DFT results

compound  space group  system  method  remark  result  lab value
monoclinic TaPt3  P21/m  (201)-oriented surface  DFT (r2SCAN)  -  work function φ 5.08 eV  -
beta-Zn(OH)Cl  -  (010)-oriented surface  DFT (r2SCAN)  -  surface energy 0.30 J m-2  -
triclinic AlSi2O5F  P-1  -  r2SCAN+rVV10  -  average volume per atom 11.4 A^3/atom  -
Rb5Ti12N18  P2/m  -  DFT (r2SCAN)  -  E_f -1.37 eV atom⁻¹  -
BiRu2O6  P-31m  (0001) surface  r2SCAN+rVV10  may be polar  surface energy 1.02 J m-2  -
Cs2Sc4O7  Cmc21  (023) surface  r2SCAN+rVV10  -  surface energy 1.03 J m-2  -
monoclinic Ti4Ta2O13  C2/m  (001)-oriented surface, on: cation  DFT (r2SCAN)  -  adsorption energy E_ads of H2O on a surface metal or metalloid cation -0.64 eV; adsorption energy E_ads of NH3 on a surface metal or metalloid cation -0.79 eV; H2O adsorption energy minus NH3 adsorption energy on a metal/metalloid cation 0.15 eV  -
hexagonal ordered In0.25Ga0.75Se0.25S0.75  P63/mmc  -  hybrid DFT (HSE06)  -  average volume per atom 26.4 A^3/atom  -
orthorhombic dicalcium stannide  -  -  DFT (r2SCAN)  -  density 3.45 g/cc; formation energy ΔEcp relative to the most competing phases -64 meV/atom; energy of cohesion 3.24 eV atom⁻¹  density 3.47 g/cm³ (single crystal, 273 K)
trigonal NiTiTe2  P3m1  -  DFT (r2SCAN)  -  average volume per atom 24.7 A^3/atom  -
CaMnGeO4  Pnma  -  DFT (r2SCAN)  -  O₂ evolution overvoltage 0.75 V; Gibbs free energy change for converting adsorbed OH to adsorbed O 1.30 eV; ΔG(*OH) 0.09 eV  -
monoclinic Sc8HTe12  C2  no spin  r2SCAN+rVV10  -  calculated electronic band gap 0.00 eV  -